Computed values

PF3 adsorbed on silicon-terminated RhSi(011) with the MnP structure (lattice axes b < a < c) and a precoverage of 15.2 Si per nm², slab cell with a surface area of 1.58 nm² by rev-vdW-DF2 => longest F-P bond length within the adsorbate 1.60 Å